* In2AlGaO6 in Cm: PBEsol (remark: doubtful: it includes the strain energy of another functional's geometry) mixing energy relative to InAlO3 and InGaO3 in the C2/m structure 3.688 meV per atom